Calculated properties

Task: estimate the rev-vdW-DF2 result for surface-bound CO on the (111) facet of molybdenum (1.2 nm² of surface per periodic cell).
Answer: mean energy of adsorption per adsorbed species at 14.1 nm⁻² (more negative = stronger binding, zero = unbound) -1.55 eV

Task: estimate the rev-vdW-DF2 result for PF3/CoSi2(111) adlayer system with Si termination (1.12 nm² of surface per periodic cell) (remark: not checked against measurements; at best metastable in rev-vdW-DF2).
Answer: mean energy of adsorption per adsorbed species at 5.4 nm⁻² (more negative = stronger binding, zero = unbound) -0.51 eV

Q: What does optB88-vdW//rev-vdW-DF2 give for an adlayer of cod on Rh(111) (1.57 nm² cell, cod: 1,5-cyclooctadiene) (remark: not checked against measurements; a forced packing, past saturation)?
A: The mean energy of adsorption per adsorbed species at 3.8 nm⁻² (more negative = stronger binding, zero = unbound) is -1.25 eV and the mean energy of adsorption per adsorbed species at 4.5 nm⁻² (more negative = stronger binding, zero = unbound) is -0.22 eV.